| Formula | Theory | Remark | Surface reaction energy ΔE, each adsorbate in its own cell [eV] |
|---|---|---|---|
| reaction CH3C(O)NC* + O* → CH2C(O)NC* + OH* on the Ru(10-15) surface | rev-vdW-DF2 | not checked against measurements | 0.15 |